Computed values

Task: estimate the HISS result for a (010) film of IrAsTe (about 12 Å thick, with Se for the outermost Te).
Answer: computed smallest valence-to-conduction band gap at the same k-point 1.820 eV

Q: What does HISS give for a (11-20) slab of copper cobalt sulfide (CuCoS₂) (R-3m, No. 166) (8.3 Å thin film)?
A: The computed smallest valence-to-conduction band gap at the same k-point is 1.827 eV.

Q: What does HSE06 give for the (100) surface of TlPbBr3 (Cmcm) (8.7 Å film)?
A: The computed smallest valence-to-conduction band gap at the same k-point is 3.683 eV.

Q: What does AM05 give for the (100) surface of In2Al3Sb5 (I-4m2) (8.9 Å film)?
A: The computed smallest valence-to-conduction band gap at the same k-point is 1.026 eV.